Relaxed structures from a DFT study of Mn on Ga's site next to Sn on Ga's site in GaN (P63mc)

They can include metastable forms and reference structures, such as a clean host or a free molecule. Learned potentials proposed many of the starting structures, and made any amorphous part.

A periodic cell (Ga148MnN150Sn, charge +2, net moment 3 μB), relaxed in DD-r2SCAN (18.4% exact exchange):
300
Lattice="15.8551 0 0 -7.9275 13.7309 0 0 0 15.4707" pbc="T T T"
Ga 6.34 1.832 -0.002
Ga 9.503 1.826 0
Ga 12.651 1.799 0.026
Ga 3.192 1.858 0.017
Ga 1.654 4.612 0
Ga 4.776 4.586 -0.001
Ga 7.918 4.576 -0.001
Ga 11.043 4.586 0.006
Ga 9.506 7.323 -0.001
Ga -3.207 7.376 0.005
Ga 0.035 7.381 0.003
Ga 7.926 10.048 0.002
Ga -4.766 10.078 0
Ga -1.587 10.086 -0.001
Ga 1.592 10.084 -0.001
Ga 4.758 10.062 0
Ga -6.353 12.77 0.019
Ga -3.174 12.817 0.004
Ga -0.003 12.817 0
Ga 3.165 12.801 0.005
Ga 6.344 12.761 0.022
N -0.011 1.797 1.864
N 3.164 1.83 1.945
N 6.338 1.83 1.94
N 9.514 1.829 1.942
N 1.587 4.576 1.936
N 4.756 4.575 1.941
N 7.928 4.574 1.942
N 11.102 4.572 1.943
N -3.17 7.321 1.943
N -0.001 7.323 1.941
N 3.17 7.32 1.941
N 6.342 7.319 1.941
N 9.516 7.318 1.942
N -4.759 10.066 1.942
N -1.587 10.069 1.942
N 1.586 10.069 1.942
N 4.756 10.063 1.943
N 7.927 10.06 1.944
N -6.345 12.8 1.949
N -3.175 12.815 1.945
N -0.001 12.815 1.942
N 3.171 12.812 1.946
N 12.685 1.827 1.95
N -1.585 4.574 2.017
N 6.339 12.796 1.952
Ga 1.613 0.88 2.583
Ga 4.763 0.91 2.584
Ga 7.924 0.913 2.58
Ga 11.082 0.902 2.59
Ga 14.243 0.876 2.589
Ga 12.649 3.644 2.622
Ga 0.034 3.66 2.596
Ga 3.183 3.664 2.588
Ga 6.343 3.66 2.581
Ga 9.503 3.657 2.585
Ga 1.59 6.416 2.586
Ga 4.759 6.408 2.58
Ga 7.926 6.405 2.58
Ga 11.094 6.408 2.587
Ga -1.585 6.451 2.618
Ga 6.34 9.146 2.582
Ga 9.513 9.147 2.582
Ga -3.172 9.161 2.584
Ga 0.001 9.165 2.583
Ga 3.17 9.152 2.581
Ga -4.749 11.889 2.588
Ga -1.585 11.901 2.581
Ga 1.581 11.898 2.582
Ga 4.745 11.883 2.589
Ga 7.926 11.879 2.594
N 1.578 0.914 4.511
N 4.753 0.914 4.522
N 7.926 0.915 4.521
N 11.099 0.913 4.526
N 14.273 0.913 4.517
N 0.003 3.644 4.515
N 3.17 3.66 4.523
N 6.341 3.659 4.521
N 9.514 3.66 4.524
N 12.682 3.656 4.541
N -1.584 6.407 4.539
N 1.582 6.403 4.523
N 4.755 6.405 4.521
N 7.928 6.405 4.521
N 11.101 6.404 4.526
N -3.172 9.152 4.524
N -0.001 9.152 4.523
N 3.169 9.152 4.522
N 6.341 9.151 4.523
N 9.513 9.151 4.523
N -4.758 11.899 4.525
N -1.587 11.9 4.522
N 1.584 11.9 4.523
N 4.754 11.897 4.527
N 7.927 11.895 4.528
Ga 0 1.819 5.172
Ga 3.173 1.829 5.158
Ga 6.342 1.83 5.159
Ga 9.509 1.829 5.161
Ga 12.68 1.822 5.17
Ga -1.586 4.574 5.165
Ga 1.592 4.577 5.163
Ga 4.76 4.578 5.159
Ga 7.925 4.576 5.158
Ga 11.09 4.578 5.171
Ga -3.177 7.326 5.169
Ga 0.005 7.328 5.168
Ga 3.174 7.323 5.157
Ga 6.342 7.321 5.157
Ga 9.51 7.321 5.159
Ga -4.759 10.067 5.161
Ga -1.586 10.071 5.159
Ga 1.586 10.07 5.158
Ga 4.756 10.064 5.161
Ga 7.926 10.061 5.162
Ga -6.343 12.807 5.162
Ga -3.171 12.814 5.161
Ga -0.002 12.815 5.158
Ga 3.168 12.81 5.163
Ga 6.34 12.804 5.163
N -0.001 1.829 7.108
N 3.168 1.829 7.099
N 6.34 1.83 7.101
N 9.513 1.829 7.103
N 12.685 1.828 7.109
N -1.584 4.575 7.105
N 1.583 4.575 7.102
N 4.756 4.576 7.1
N 7.927 4.576 7.1
N 11.099 4.575 7.11
N -3.172 7.323 7.108
N 0 7.324 7.107
N 3.172 7.323 7.098
N 6.342 7.322 7.1
N 9.512 7.322 7.101
N -4.758 10.07 7.103
N -1.587 10.071 7.1
N 1.586 10.07 7.1
N 4.757 10.069 7.103
N 7.927 10.069 7.104
N -6.344 12.816 7.102
N -3.173 12.816 7.103
N -0.001 12.816 7.101
N 3.171 12.815 7.104
N 6.342 12.815 7.103
Ga 1.589 0.912 7.737
Ga 4.757 0.915 7.734
Ga 7.925 0.914 7.735
Ga 11.094 0.912 7.737
Ga 14.268 0.909 7.738
Ga 0.001 3.663 7.739
Ga 3.175 3.66 7.731
Ga 6.342 3.661 7.733
Ga 9.509 3.659 7.735
Ga 12.683 3.66 7.739
Ga -1.585 6.41 7.737
Ga 1.589 6.411 7.731
Ga 4.758 6.408 7.732
Ga 7.926 6.407 7.733
Ga 11.095 6.41 7.735
Ga -3.172 9.159 7.734
Ga 0 9.16 7.733
Ga 3.171 9.155 7.733
Ga 6.341 9.152 7.735
Ga 9.512 9.153 7.735
Ga -4.756 11.9 7.735
Ga -1.586 11.902 7.734
Ga 1.583 11.9 7.734
Ga 4.755 11.897 7.737
Ga 7.927 11.897 7.737
N 1.586 0.916 9.684
N 4.754 0.918 9.681
N 7.926 0.916 9.68
N 11.098 0.915 9.683
N 14.27 0.913 9.685
N 0 3.666 9.689
N 3.174 3.66 9.677
N 6.342 3.661 9.678
N 9.51 3.66 9.679
N 12.685 3.661 9.692
N -1.586 6.411 9.687
N 1.589 6.413 9.674
N 4.757 6.409 9.677
N 7.927 6.408 9.678
N 11.096 6.41 9.679
N -3.173 9.16 9.678
N 0 9.161 9.677
N 3.172 9.157 9.678
N 6.342 9.154 9.679
N 9.512 9.155 9.68
N -4.759 11.904 9.682
N -1.587 11.904 9.679
N 1.585 11.903 9.678
N 4.758 11.902 9.683
N 7.927 11.902 9.685
Ga 0 1.829 10.292
Ga 3.174 1.833 10.308
Ga 6.342 1.832 10.309
Ga 9.51 1.83 10.31
Ga 12.682 1.823 10.304
Ga -1.588 4.584 10.307
Ga 1.598 4.587 10.295
Ga 4.762 4.58 10.306
Ga 7.925 4.578 10.308
Ga 11.089 4.581 10.301
Ga -3.179 7.333 10.299
Ga 0.007 7.334 10.298
Ga 3.177 7.329 10.307
Ga 6.343 7.324 10.309
Ga 9.509 7.325 10.31
Ga -4.76 10.072 10.309
Ga -1.586 10.075 10.308
Ga 1.588 10.073 10.308
Ga 4.758 10.069 10.31
Ga 7.926 10.066 10.31
Ga -6.343 12.813 10.31
Ga -3.171 12.817 10.31
Ga -0.001 12.817 10.31
Ga 3.169 12.813 10.31
Ga 6.341 12.811 10.313
N 1.603 4.591 12.245
N -3.182 7.336 12.249
N 0.01 7.337 12.247
N 0 1.837 12.253
N 3.164 1.833 12.268
N 6.338 1.831 12.258
N 9.515 1.83 12.259
N 12.691 1.819 12.267
N -1.588 4.586 12.285
N 4.761 4.58 12.253
N 7.926 4.578 12.255
N 11.089 4.58 12.251
N 3.176 7.33 12.254
N 6.344 7.324 12.255
N 9.512 7.324 12.257
N -4.763 10.077 12.256
N -1.587 10.075 12.255
N 1.589 10.075 12.254
N 4.76 10.073 12.257
N 7.927 10.07 12.257
N -6.347 12.823 12.27
N -3.175 12.819 12.258
N -0.001 12.818 12.256
N 3.172 12.814 12.257
N 6.345 12.821 12.272
Ga 0.031 3.674 12.822
Ga 12.658 3.653 12.837
Ga -1.586 6.452 12.832
Ga 1.581 0.919 12.853
Ga 4.758 0.915 12.886
Ga 7.924 0.915 12.886
Ga 11.091 0.906 12.884
Ga 14.28 0.914 12.866
Ga 3.185 3.67 12.879
Ga 6.343 3.663 12.885
Ga 9.502 3.66 12.883
Ga 1.594 6.424 12.879
Ga 4.76 6.412 12.885
Ga 7.926 6.408 12.887
Ga 11.093 6.413 12.882
Ga -3.176 9.17 12.881
Ga 0.003 9.172 12.881
Ga 3.173 9.16 12.885
Ga 6.342 9.152 12.887
Ga 9.512 9.154 12.887
Ga -4.755 11.903 12.887
Ga -1.586 11.906 12.887
Ga 1.583 11.903 12.886
Ga 4.752 11.897 12.889
Ga 7.927 11.89 12.891
N 4.735 0.917 14.835
N 7.923 0.915 14.833
N 11.104 0.903 14.834
N 0.093 3.643 14.793
N 12.618 3.616 14.806
N 3.187 3.665 14.829
N 6.341 3.658 14.832
N 9.5 3.654 14.831
N 1.587 6.424 14.831
N 4.757 6.409 14.832
N 7.928 6.404 14.834
N 11.105 6.405 14.834
N -1.585 6.512 14.8
N -3.178 9.18 14.83
N 0.003 9.182 14.829
N 3.171 9.161 14.832
N 6.34 9.151 14.834
N 9.515 9.151 14.834
N -4.765 11.913 14.835
N -1.592 11.911 14.834
N 1.584 11.907 14.833
N 4.757 11.901 14.837
N 7.926 11.886 14.839
N 1.532 0.916 14.87
N 14.326 0.907 14.885
Sn -1.582 4.597 15.449
Mn 0.014 1.783 15.464
Ga 3.185 7.337 15.469
Ga 6.344 7.321 15.469

A periodic cell (Ga148MnN150Sn, charge +1, net moment 4 μB), relaxed in DD-r2SCAN (18.4% exact exchange):
300
Lattice="15.8551 0 0 -7.9275 13.7309 0 0 0 15.4707" pbc="T T T"
Ga 3.217 1.837 0.008
Ga 6.351 1.833 0
Ga 9.491 1.828 0.002
Ga 12.62 1.79 0.014
Ga 7.915 4.583 -0.001
Ga 11.039 4.589 0.005
Ga 9.503 7.332 -0.001
Ga -3.204 7.368 0.005
Ga 0.032 7.365 0
Ga -4.761 10.076 0.001
Ga -1.585 10.078 -0.001
Ga 1.591 10.077 -0.002
Ga 4.755 10.066 0
Ga 7.925 10.074 0
Ga -6.324 12.799 0.01
Ga -3.166 12.817 0
Ga -0.002 12.815 -0.001
Ga 3.159 12.804 0.001
Ga 6.328 12.801 0.01
N 0 1.782 1.923
N 3.18 1.829 1.95
N 6.345 1.831 1.945
N 9.51 1.831 1.946
N 1.585 4.567 1.934
N 4.759 4.578 1.942
N 7.927 4.579 1.943
N 11.097 4.576 1.944
N -3.169 7.317 1.944
N -0.001 7.317 1.941
N 3.168 7.317 1.942
N 6.342 7.323 1.942
N 9.514 7.322 1.943
N -4.755 10.063 1.945
N -1.585 10.065 1.943
N 1.585 10.066 1.943
N 4.753 10.063 1.944
N 7.927 10.066 1.944
N -3.169 12.813 1.945
N 0 12.814 1.943
N 3.168 12.812 1.945
N 12.672 1.828 1.951
N -1.585 4.565 2.016
N -6.336 12.799 1.95
N 6.335 12.801 1.95
Ga 1.609 0.89 2.579
Ga 4.766 0.91 2.583
Ga 7.925 0.912 2.581
Ga 11.083 0.905 2.589
Ga 14.252 0.891 2.583
Ga 0.034 3.628 2.591
Ga 12.648 3.64 2.617
Ga 3.182 3.658 2.581
Ga 6.343 3.661 2.58
Ga 9.502 3.659 2.584
Ga -1.584 6.437 2.613
Ga 1.589 6.402 2.58
Ga 4.759 6.408 2.578
Ga 7.925 6.409 2.579
Ga 11.093 6.409 2.586
Ga 3.17 9.149 2.579
Ga -3.171 9.157 2.584
Ga 0.002 9.157 2.581
Ga 6.341 9.152 2.58
Ga 9.511 9.153 2.581
Ga -4.748 11.891 2.584
Ga -1.584 11.898 2.579
Ga 1.582 11.896 2.58
Ga 4.748 11.889 2.584
Ga 7.927 11.893 2.584
N 1.587 0.911 4.52
N 4.758 0.912 4.525
N 7.927 0.913 4.524
N 11.096 0.912 4.528
N 14.267 0.912 4.523
N 0.003 3.645 4.52
N 3.171 3.659 4.522
N 6.342 3.66 4.523
N 9.513 3.661 4.525
N 12.679 3.657 4.541
N -1.585 6.404 4.537
N 1.583 6.4 4.522
N 4.756 6.406 4.521
N 7.927 6.407 4.522
N 11.099 6.405 4.526
N -3.171 9.149 4.525
N 0 9.149 4.522
N 3.169 9.15 4.522
N 6.341 9.153 4.523
N 9.513 9.153 4.523
N -4.754 11.896 4.526
N -1.585 11.897 4.522
N 1.584 11.897 4.523
N 4.753 11.897 4.526
N 7.927 11.898 4.526
Ga 0.001 1.815 5.165
Ga 3.174 1.827 5.157
Ga 6.343 1.83 5.158
Ga 9.509 1.829 5.16
Ga 12.68 1.821 5.169
Ga -1.583 4.569 5.163
Ga 1.59 4.572 5.161
Ga 4.759 4.577 5.156
Ga 7.925 4.578 5.158
Ga 11.091 4.578 5.169
Ga -3.175 7.323 5.167
Ga 0.005 7.323 5.165
Ga 3.172 7.321 5.155
Ga 6.341 7.323 5.157
Ga 9.51 7.324 5.158
Ga -4.757 10.067 5.16
Ga -1.585 10.068 5.158
Ga 1.586 10.067 5.157
Ga 4.755 10.065 5.159
Ga 7.926 10.067 5.159
Ga -6.341 12.809 5.16
Ga -3.169 12.812 5.16
Ga -0.001 12.813 5.158
Ga 3.168 12.81 5.161
Ga 6.34 12.807 5.16
N 0 1.827 7.106
N 3.17 1.829 7.1
N 6.342 1.831 7.101
N 9.512 1.83 7.102
N 12.684 1.828 7.109
N -1.584 4.573 7.105
N 1.583 4.573 7.103
N 4.757 4.577 7.099
N 7.927 4.578 7.1
N 11.097 4.577 7.108
N -3.171 7.322 7.107
N 0 7.322 7.105
N 3.171 7.322 7.098
N 6.342 7.324 7.1
N 9.512 7.324 7.101
N -4.757 10.069 7.103
N -1.586 10.069 7.101
N 1.585 10.068 7.1
N 4.756 10.069 7.102
N 7.927 10.07 7.103
N -6.343 12.815 7.103
N -3.171 12.814 7.102
N -0.001 12.814 7.101
N 3.17 12.813 7.103
N 6.341 12.814 7.103
Ga 1.588 0.912 7.737
Ga 4.758 0.914 7.734
Ga 7.925 0.914 7.734
Ga 11.094 0.912 7.735
Ga 14.269 0.91 7.739
Ga 0.001 3.657 7.74
Ga 3.175 3.659 7.73
Ga 6.342 3.661 7.733
Ga 9.508 3.66 7.734
Ga 12.682 3.66 7.737
Ga -1.585 6.407 7.736
Ga 1.588 6.408 7.731
Ga 4.757 6.408 7.732
Ga 7.926 6.409 7.734
Ga 11.094 6.41 7.735
Ga -3.172 9.157 7.734
Ga 0 9.156 7.733
Ga 3.171 9.153 7.733
Ga 6.342 9.154 7.735
Ga 9.511 9.155 7.736
Ga -4.757 11.9 7.736
Ga -1.586 11.9 7.735
Ga 1.584 11.899 7.734
Ga 4.756 11.898 7.737
Ga 7.927 11.9 7.738
N 1.587 0.916 9.683
N 4.757 0.916 9.678
N 7.926 0.915 9.678
N 11.094 0.914 9.679
N 14.269 0.915 9.684
N 0 3.66 9.691
N 3.176 3.661 9.674
N 6.342 3.662 9.676
N 9.508 3.661 9.677
N 12.681 3.662 9.686
N -1.586 6.409 9.684
N 1.589 6.411 9.673
N 4.757 6.41 9.677
N 7.926 6.41 9.678
N 11.094 6.412 9.678
N -3.172 9.159 9.678
N 0 9.158 9.677
N 3.171 9.156 9.678
N 6.342 9.157 9.68
N 9.511 9.157 9.68
N -4.758 11.903 9.681
N -1.586 11.901 9.679
N 1.584 11.901 9.678
N 4.757 11.902 9.682
N 7.927 11.905 9.685
Ga 0.001 1.822 10.313
Ga 3.175 1.832 10.31
Ga 6.342 1.832 10.309
Ga 9.508 1.831 10.309
Ga 12.679 1.824 10.303
Ga -1.589 4.579 10.307
Ga 1.597 4.582 10.296
Ga 4.76 4.58 10.307
Ga 7.924 4.58 10.309
Ga 11.088 4.582 10.301
Ga -3.179 7.331 10.301
Ga 0.006 7.329 10.3
Ga 3.175 7.327 10.309
Ga 6.342 7.327 10.311
Ga 9.508 7.328 10.311
Ga -4.759 10.073 10.311
Ga -1.586 10.073 10.31
Ga 1.587 10.071 10.309
Ga 4.757 10.07 10.312
Ga 7.926 10.073 10.314
Ga -6.341 12.817 10.317
Ga -3.171 12.817 10.312
Ga -0.001 12.816 10.311
Ga 3.169 12.813 10.311
Ga 6.341 12.815 10.319
N 1.605 4.587 12.239
N 11.083 4.585 12.249
N -3.182 7.334 12.249
N 0.008 7.331 12.248
N 0.001 1.823 12.27
N 3.177 1.836 12.257
N 6.343 1.834 12.254
N 9.508 1.834 12.254
N 12.674 1.824 12.252
N -1.594 4.582 12.275
N 4.763 4.583 12.252
N 7.924 4.583 12.254
N 3.174 7.328 12.255
N 6.343 7.329 12.256
N 9.51 7.33 12.258
N -4.76 10.075 12.256
N -1.586 10.072 12.256
N 1.588 10.072 12.254
N 4.757 10.073 12.257
N 7.926 10.078 12.26
N -6.341 12.822 12.267
N -3.171 12.818 12.257
N -0.001 12.817 12.256
N 3.169 12.814 12.256
N 6.339 12.823 12.269
Ga 0.027 3.668 12.83
Ga 12.652 3.652 12.837
Ga -1.588 6.442 12.838
Ga 1.605 0.918 12.896
Ga 4.764 0.916 12.891
Ga 7.924 0.915 12.888
Ga 11.083 0.909 12.886
Ga 14.256 0.919 12.896
Ga 3.186 3.665 12.883
Ga 6.343 3.664 12.887
Ga 9.499 3.662 12.884
Ga 1.593 6.414 12.883
Ga 4.76 6.413 12.887
Ga 7.924 6.412 12.888
Ga 11.091 6.415 12.884
Ga -3.176 9.167 12.884
Ga 0.003 9.165 12.883
Ga 3.173 9.158 12.888
Ga 6.342 9.159 12.89
Ga 9.51 9.161 12.89
Ga -4.754 11.903 12.892
Ga -1.586 11.903 12.889
Ga 1.583 11.901 12.888
Ga 4.752 11.9 12.893
Ga 7.928 11.906 12.897
N 4.781 0.913 14.834
N 7.923 0.912 14.833
N 11.06 0.901 14.832
N 12.597 3.622 14.803
N 0.084 3.664 14.767
N 3.199 3.662 14.829
N 6.345 3.662 14.833
N 9.492 3.659 14.832
N 1.59 6.416 14.833
N 4.761 6.413 14.833
N 7.927 6.411 14.835
N 11.097 6.411 14.835
N -1.592 6.501 14.803
N -3.175 9.171 14.831
N 0.003 9.17 14.83
N 3.17 9.156 14.834
N 6.343 9.159 14.836
N 9.512 9.16 14.836
N -4.747 11.895 14.836
N -1.584 11.901 14.834
N 1.58 11.899 14.833
N 4.747 11.894 14.838
N 7.928 11.913 14.843
N 1.666 0.899 14.859
N 14.199 0.914 14.863
Sn -1.581 4.572 15.443
Mn 0.017 1.728 15.455
Ga 1.64 4.584 15.461
Ga 4.773 4.585 15.469
Ga 3.181 7.33 15.469
Ga 6.344 7.33 15.469

A periodic cell (Ga148MnN150Sn, net moment 5 μB), relaxed in DD-r2SCAN (18.4% exact exchange):
300
Lattice="15.8551 0 0 -7.9275 13.7309 0 0 0 15.4707" pbc="T T T"
Ga -0.001 1.828 0.001
Ga 3.17 1.83 0.001
Ga 6.34 1.833 0
Ga 9.512 1.834 0.001
Ga 12.684 1.831 -0.001
Ga -1.589 4.569 0.003
Ga 1.586 4.569 0.005
Ga 4.757 4.576 0.001
Ga 7.927 4.579 -0.001
Ga -3.175 7.328 0.017
Ga -0.007 7.287 0.038
Ga 3.173 7.321 0.007
Ga 6.344 7.322 0
Ga -4.759 10.068 0.012
Ga 1.615 10.087 0.039
Ga 4.764 10.072 0.006
Ga -3.179 12.816 0
Ga -0.003 12.821 0.006
Ga 3.175 12.821 0.003
Ga -1.625 10.088 0.056
N -0.002 1.83 1.945
N 3.17 1.832 1.944
N 6.341 1.832 1.944
N 9.513 1.831 1.945
N 12.683 1.829 1.943
N -1.585 4.573 1.947
N 1.586 4.577 1.947
N 4.755 4.577 1.944
N 7.926 4.577 1.943
N 11.097 4.574 1.944
N 3.17 7.324 1.949
N 6.34 7.323 1.944
N 9.512 7.323 1.943
N 4.755 10.07 1.948
N 7.923 10.07 1.944
N -6.345 12.818 1.944
N -3.171 12.816 1.947
N 0.001 12.818 1.949
N 3.17 12.816 1.946
N 6.34 12.816 1.943
N -3.17 7.309 1.969
N 0 7.319 1.966
N -4.769 10.076 1.966
N -1.576 10.079 1.988
N 1.591 10.072 1.965
Ga 1.584 0.915 2.577
Ga 4.755 0.917 2.577
Ga 7.927 0.92 2.579
Ga 11.098 0.918 2.579
Ga 14.269 0.915 2.578
Ga -0.001 3.659 2.579
Ga 3.172 3.66 2.579
Ga 6.342 3.662 2.578
Ga 9.512 3.662 2.577
Ga 12.681 3.66 2.577
Ga -1.592 6.4 2.595
Ga 1.589 6.403 2.59
Ga 4.759 6.406 2.579
Ga 7.928 6.408 2.575
Ga 11.094 6.404 2.581
Ga -3.179 9.152 2.575
Ga 0.002 9.154 2.597
Ga 3.177 9.152 2.591
Ga 6.343 9.153 2.578
Ga 9.508 9.154 2.581
Ga -4.761 11.903 2.582
Ga -1.586 11.91 2.595
Ga 1.586 11.907 2.59
Ga 4.758 11.902 2.58
Ga 7.927 11.9 2.576
N 1.584 0.917 4.521
N 4.756 0.919 4.52
N 7.927 0.918 4.522
N 11.097 0.916 4.523
N 14.268 0.915 4.522
N 0 3.66 4.522
N 3.171 3.662 4.523
N 6.341 3.662 4.522
N 9.511 3.661 4.521
N 12.682 3.66 4.521
N -1.584 6.404 4.535
N 1.587 6.406 4.53
N 4.756 6.407 4.523
N 7.925 6.407 4.519
N 11.094 6.405 4.525
N -3.173 9.154 4.525
N 0.003 9.153 4.537
N 3.172 9.153 4.531
N 6.34 9.153 4.522
N 9.508 9.152 4.525
N -4.759 11.904 4.525
N -1.586 11.905 4.535
N 1.586 11.901 4.53
N 4.756 11.901 4.523
N 7.925 11.901 4.52
Ga -0.001 1.829 5.156
Ga 3.17 1.83 5.155
Ga 6.341 1.832 5.156
Ga 9.512 1.833 5.156
Ga 12.684 1.831 5.156
Ga -1.587 4.571 5.156
Ga 1.585 4.573 5.157
Ga 4.757 4.576 5.156
Ga 7.927 4.578 5.155
Ga 11.097 4.575 5.155
Ga -3.176 7.323 5.154
Ga 0.001 7.32 5.162
Ga 3.174 7.321 5.159
Ga 6.343 7.323 5.156
Ga 9.509 7.322 5.154
Ga -4.76 10.07 5.152
Ga -1.59 10.069 5.159
Ga 1.587 10.071 5.164
Ga 4.76 10.071 5.157
Ga 7.926 10.07 5.154
Ga -6.345 12.817 5.155
Ga -3.176 12.82 5.155
Ga 0 12.821 5.158
Ga 3.173 12.818 5.158
Ga 6.343 12.816 5.156
N -0.001 1.829 7.099
N 3.169 1.831 7.098
N 6.341 1.832 7.1
N 9.512 1.832 7.1
N 12.684 1.83 7.1
N -1.587 4.57 7.097
N 1.585 4.573 7.1
N 4.756 4.577 7.101
N 7.926 4.577 7.099
N 11.097 4.573 7.097
N -3.175 7.321 7.096
N 0.002 7.321 7.106
N 3.174 7.321 7.101
N 6.341 7.323 7.1
N 9.509 7.321 7.094
N -4.761 10.071 7.095
N -1.587 10.07 7.107
N 1.587 10.071 7.11
N 4.758 10.071 7.1
N 7.924 10.072 7.096
N -6.347 12.818 7.096
N -3.175 12.822 7.094
N 0.002 12.821 7.099
N 3.173 12.818 7.101
N 6.341 12.816 7.1
Ga 1.584 0.914 7.733
Ga 4.755 0.918 7.733
Ga 7.927 0.92 7.735
Ga 11.098 0.918 7.733
Ga 14.269 0.915 7.734
Ga -0.001 3.658 7.733
Ga 3.172 3.659 7.733
Ga 6.342 3.662 7.734
Ga 9.512 3.663 7.734
Ga 12.681 3.66 7.734
Ga -1.592 6.401 7.72
Ga 1.59 6.402 7.727
Ga 4.76 6.406 7.735
Ga 7.928 6.408 7.735
Ga 11.092 6.405 7.729
Ga -3.182 9.151 7.732
Ga -0.001 9.153 7.731
Ga 3.178 9.152 7.727
Ga 6.345 9.153 7.733
Ga 9.509 9.152 7.727
Ga -4.76 11.903 7.727
Ga -1.589 11.911 7.72
Ga 1.585 11.909 7.728
Ga 4.758 11.901 7.734
Ga 7.928 11.9 7.735
N 1.584 0.917 9.676
N 4.756 0.922 9.676
N 7.927 0.92 9.679
N 11.097 0.918 9.678
N 14.268 0.915 9.678
N 0.001 3.658 9.676
N 3.173 3.66 9.677
N 6.341 3.663 9.678
N 9.51 3.661 9.677
N 12.68 3.659 9.677
N -1.586 6.393 9.657
N 1.595 6.399 9.673
N 4.757 6.407 9.68
N 7.924 6.406 9.678
N 11.088 6.401 9.665
N -3.183 9.149 9.674
N 0.006 9.149 9.691
N 9.501 9.148 9.661
N 3.181 9.15 9.673
N 6.342 9.152 9.676
N -4.759 11.911 9.662
N -1.589 11.922 9.657
N 1.586 11.91 9.675
N 4.756 11.901 9.679
N 7.927 11.9 9.678
Ga 0 1.827 10.312
Ga 3.169 1.83 10.311
Ga 6.34 1.833 10.312
Ga 9.512 1.834 10.313
Ga 12.684 1.831 10.312
Ga -1.588 4.568 10.31
Ga 1.587 4.566 10.308
Ga 4.757 4.576 10.311
Ga 7.927 4.578 10.312
Ga 11.094 4.578 10.315
Ga -3.177 7.306 10.312
Ga -0.005 7.294 10.261
Ga 3.175 7.32 10.309
Ga 6.345 7.323 10.312
Ga 9.513 7.325 10.31
Ga -4.779 10.079 10.311
Ga -1.605 10.092 10.262
Ga 1.607 10.081 10.268
Ga 4.766 10.071 10.309
Ga 7.929 10.067 10.314
Ga -6.342 12.816 10.314
Ga -3.18 12.821 10.306
Ga -0.005 12.823 10.311
Ga 3.176 12.823 10.309
Ga 6.345 12.816 10.313
N -3.167 7.199 12.214
N 0.001 7.232 12.226
N -4.878 10.139 12.208
N 1.674 10.11 12.231
N -1.57 10.183 12.179
N -0.001 1.826 12.256
N 3.168 1.834 12.256
N 6.339 1.836 12.258
N 9.513 1.831 12.257
N 12.685 1.825 12.256
N -1.577 4.533 12.253
N 1.591 4.559 12.255
N 4.755 4.577 12.257
N 7.924 4.577 12.257
N 11.085 4.555 12.257
N 3.169 7.323 12.26
N 6.339 7.322 12.258
N 9.509 7.323 12.255
N 4.769 10.074 12.255
N 7.901 10.071 12.255
N -6.358 12.84 12.256
N -3.186 12.835 12.252
N 0.01 12.837 12.259
N 3.184 12.828 12.255
N 6.341 12.818 12.257
Ga 1.582 0.92 12.893
Ga 4.75 0.924 12.891
Ga 7.928 0.931 12.893
Ga 11.101 0.925 12.891
Ga 14.27 0.914 12.89
Ga 0.003 3.644 12.894
Ga 3.178 3.653 12.893
Ga 6.342 3.665 12.891
Ga 9.507 3.659 12.892
Ga 12.676 3.652 12.887
Ga -1.626 6.347 12.891
Ga 1.612 6.365 12.898
Ga 4.763 6.403 12.892
Ga 7.931 6.409 12.89
Ga 11.1 6.397 12.884
Mn -3.232 9.143 12.901
Ga 3.224 9.148 12.899
Sn -0.011 9.159 12.88
Ga 6.346 9.152 12.893
Ga 9.501 9.165 12.884
Ga -4.778 11.903 12.885
Ga 1.603 11.948 12.894
Ga 4.764 11.904 12.892
Ga 7.929 11.9 12.886
Ga -1.6 11.953 12.892
N 1.585 0.918 14.838
N 4.756 0.918 14.837
N 7.927 0.917 14.838
N 11.097 0.916 14.836
N 14.268 0.915 14.836
N 0.001 3.66 14.839
N 3.172 3.662 14.837
N 6.341 3.663 14.836
N 9.51 3.66 14.838
N 12.682 3.66 14.835
N -1.584 6.402 14.839
N 1.584 6.408 14.839
N 4.754 6.408 14.837
N 7.926 6.408 14.836
N 11.099 6.405 14.837
N 3.171 9.154 14.84
N 6.339 9.153 14.838
N 9.508 9.155 14.837
N -4.76 11.903 14.838
N -1.583 11.903 14.84
N 1.585 11.9 14.837
N 4.755 11.9 14.837
N 7.926 11.9 14.834
N 0.003 9.154 14.924
N -3.169 9.155 14.965
Ga 11.096 4.579 15.468
Ga 9.517 7.326 15.465
Ga 7.93 10.069 15.469
Ga -6.342 12.815 15.468
Ga 6.344 12.816 15.469
